crystal  case  method  remark  result
bare W(110)  MoO2Cl2 adsorbed on a full inhibitor layer of acetylacetone (enol) (bound by Hacac → C5H7O2* + ½ H2; 2.7 per nm²), 1.48 nm² cell, gas at 10 Pa  transition-state theory on rev-vdW-DF2//r2SCAN+rVV10  not checked against measurements; it binds more strongly between the inhibitors; with estimated vibrations  common logarithm of the fraction of sites occupied by the intact molecule at equilibrium at 400 °C, disregarding reactions -9.5
clean Ru(0001) surface  isopropoxodimethylaluminium adsorbed on a full inhibitor layer of bis(dimethylamino)dimethylsilane (bound by SiMe2(NMe2)2 → SiC6H17N2* + ½ H2; 1.9 per nm²), surface cell area 1.57 nm², p = 10 Pa  transition-state theory on rev-vdW-DF2//r2SCAN+rVV10  not checked against measurements; with estimated vibrations  common logarithm of the fraction of sites occupied by the intact molecule at equilibrium at 250 °C, disregarding reactions -5.3
amorphous SiO2 with 4.1 OH per nm²  tricarbonyl(trimethylenemethane)ruthenium adsorbed on a full inhibitor layer of (tert-butyl)(dimethylamino)dimethylsilane (bound by SiMe2(tBu)(NMe2) + H* → SiC6H15* + C2H7N; 2.1 per nm²), 1.45 nm² cell, gas at 10 Pa  transition-state theory on rev-vdW-DF2//r2SCAN+rVV10  not checked against measurements; one patch of a glass that a learned potential made; the slab has a lower form; with estimated vibrations  common logarithm of the fraction of sites occupied by the intact molecule at equilibrium at 250 °C, disregarding reactions -8.9
amorphous Si3N4, surface groups: 4.3 NH2/nm² + 4.3 NH/nm²  HfCl4 adsorbed on a full inhibitor layer of dichlorodimethylsilane (bound by SiMe2Cl2 + H* → SiC2H6Cl* + HCl; 2.6 per nm²), surface cell area 1.16 nm², p = 10 Pa  transition-state theory on HSE06-D3(BJ)//r2SCAN+rVV10  not checked against measurements; one patch of a glass that a learned potential made; the slab has a lower form; with estimated vibrations  common logarithm of the fraction of sites occupied by the intact molecule at equilibrium at 250 °C, disregarding reactions -8.1